At the HSE06 level, CsRb2CdF5 (space group Immm) (-1.5% biaxial strain in the (100) plane) shows a cell length a of 4.478 Å, a length of lattice vector b of 6.519 Å, a c of 12.99 Å, a ρ$_{calc}$ of 4.478 g/cc, a mean nearest-neighbor separation of 2.456 Å and a minimum first-shell coordination distance d$_{min}$ of Rb of 2.709 Å.